Calculated properties

[our DFT code (r2SCAN)] cubic BN, doped with 10^18.5 cm⁻³ Be, grown at 850 °C with anion share 1: log10 of the holes per cm³ = 17.82, log10 of the solubility per cm³ = 17.52, supersaturation = 0.426 eV
[r2SCAN] tetragonal SrNi2B2C(101) slab (I4/mmm, #139), spin-paired calculation: work function = 1.91 eV
[VASP (PBEsol)] ZnTe doped to 10^16 cm⁻³ with arsenic, grown at 1000 °C in 10^−1 bar of hydrogen with the anion chemical potential a fraction 1 of the way from the anion-poor to the anion-rich limit, and subsequently annealed at 500 °C: log10 of the holes per cm³ = 19.50, acceptor level = 0.0447 eV, log10 of the solubility per cm³ = 19.11, supersaturation = -0.796 eV
[r2SCAN] tetragonal CaNi4Cu2 (P42/mnm, #136): volume = 13.4 Å³ per atom
[PBE] La (P6/mmm), (11-20) surface: work function = 3.06 eV; vs observed: La (P63/mmc): work function 3.3 eV (value at 0 K)
[r2SCAN] full-Heusler LuNi2Sn: magnetic moment = 0.00 μB per atom
[r2SCAN] TmCu2Si2 (I4/mmm), (112) surface: work function = 4.48 eV
[r2SCAN] spinel ZnRh2O4: formation energy = -1.15 eV per atom
[our DFT code (PBEsol)] HfO2: the (−111) surface of monoclinic HfO2 with 1 N, 1 O and 2 H added, structure 43c9a4: energy from the start = -4.85 eV
[learned potential, on a structure that it relaxed and DFT didn't] tetragonal YMn2Si2(001) slab (I4/mmm, #139): adsorption energy of H by a learned potential, on a structure that it relaxed and DFT didn't = -0.43 eV, adsorption energy of O by a learned potential, on a structure that it relaxed and DFT didn't = -1.89 eV, adsorption energy of H less that of O by a learned potential, on a structure that it relaxed and DFT didn't = 1.47 eV
[r2SCAN] orthorhombic SrBe2Si2O7(010) slab (Pmn21, #31): surface energy = 0.91 J/m²
[RPBE] Rh3Au/Re/Ir(111) at −1.5% strain, 110 °C: lowest exchange energy with the second layer = 0.96 eV
[PBEsol (on a learned potential's structures, which DFT didn't relax again where its forces were small, with any size correction from that potential's own relaxations)] cubic BiOF (P-43m, #215), ion: F, by: vacancy, directions: 3: migration barrier for F by vacancies in all three directions = 0.36 eV
[r2SCAN+U] hexagonal CaNiO3 (P6322, #182): formation energy = -1.84 eV per atom
[PBE] hexagonal RbPt(10-10) slab (P63/mmc, #194): work function = 1.75 eV
[our DFT code (PBEsol)] Si: silicon with 1 Al and 1 F added, in charge state +1, structure 9fe602: energy from the start = 0.00 eV